Calculated properties

vacuum-separated Hf0.5Zr0.5O2 (001) slab containing 6 cation planes and constructed from the non-centrosymmetric orthorhombic structure (space group Pca2_1), polar axis c, Hf and Zr in alternate planes, at -3% biaxial strain, with 1 × (OH⁻ added on the positive face and H⁺ added on the negative face) per 25 Å² cell | r2SCAN+rVV10 (remark: not checked against measurements; rough, as the bare film leaves this phase) | H2O adsorption energy per pair of charges placed on the faces, relative to the clean slab (negative if exothermic): -0.691 eV
vacuum-separated HfO2 (011) slab containing 8 cation planes and constructed from the non-centrosymmetric orthorhombic structure (space group Pca2_1), [001] polar axis, 1×2 in-plane cell, 3 F⁻ per 74 Å² cell added to the positive side, each paired with one F replacing O on the negative side | one-shot HSE06 on r2SCAN+rVV10 orbitals and geometries (remark: not checked against measurements; includes the effect of the field from its faces' net charge; it may have no barrier to the lower form; rough, as the bare film leaves this phase; only metastable) | ΔE per added surface charge pair vs. the bare slab (HF consumed, H2O released, ΔE < 0 is favorable): -1.883 eV
vacuum-separated ZrO2 (111) slab containing 5 cation planes and constructed from the non-centrosymmetric orthorhombic structure (space group Pca2_1), polar axis [001], H2O-covered surfaces (1 H2O/46 Å² each) | one-shot HSE06 on r2SCAN+rVV10 orbitals and geometries (remark: the same calculation in r2SCAN+rVV10 missed its lab check; includes the effect of the field from its faces' net charge; it may have no barrier to the lower form; only metastable) | reaction energy per H2O taken up by the bare film (negative if exothermic): -1.417 eV
free-standing wurtzite (P6_3mc) ZnO(0001) slab with 3 cation layers, 2×2 cell (36 Å²), adsorbed ion pairs at 2 per cell, F⁻ on the positive face, H⁺ on the negative face | one-shot HSE06 on r2SCAN+rVV10 orbitals and geometries (remark: not checked against measurements; rough, as the bare film leaves this phase) | HF adsorption energy per pair of charges placed on the faces, relative to the clean slab (negative if exothermic): -1.456 eV